compound & symmetry & case & theory & strain perpendicular to the (0001) plane [%] \\
\hline
In5Al3P4Sb4 & R3m & (0001)-plane biaxial strain: +1.6% & r2SCAN & -0.855 \\
La2Cu2PbSn & P-6m2 & (0001)-plane biaxial strain: +0.8% & r2SCAN & -0.800 \\
HfW2O8 & P-3m1 & +1% biaxial strain in the (0001) plane & rev-vdW-DF2 & -3.449 \\
Ti2ZrSe5Te & P3m1 & (0001)-plane biaxial strain: +3% & r²SCAN+rVV10 & -1.604 \\
Fe5Si & P-3m1 & (0001)-plane biaxial strain: -0.5% & PBEsol & 0.326 \\
IrCo2 & P-3m1 & (0001)-plane biaxial strain: +2.4% & PBEsol & -1.199 \\
Ca2Ni6SnC & R-3m & (0001)-plane biaxial strain: -2.4% & r2SCAN & 2.357 \\
NbCo2 & P63/mmc & +1.6% biaxial strain in the (0001) plane & PBEsol & -1.188 \\